Q: What does SCAN+rVV10 give for Fr4RbBr5 (space group Immm) (remark: doubtful: it includes the strain energy of another functional's geometry)?
A: The formation energy is -2.07 eV/atom.

Q: What does r2SCAN give for BaIr2Sn2 (space group Fddd)?
A: The lattice constant a is 6.485 Å, the lattice constant b is 11.54 Å, the lattice constant c is 13.58 Å, the density is 9.931 g/cm³, the mean distance to the nearest neighbour is 2.795 Å and the shortest distance between two atoms is 2.601 Å.